Ta$_{2}$NbV$_{3}$AsP$_{5}$ (space group Cm, no. 8) by DFT (LDA) (remark: doubtful: it includes the strain energy of another functional's geometry) → mixing energy relative to Ta$_{2}$Nb$_{4}$AsP$_{5}$ and Ta$_{2}$V$_{4}$AsP$_{5}$ in the Cm structure 3.321 meV/atom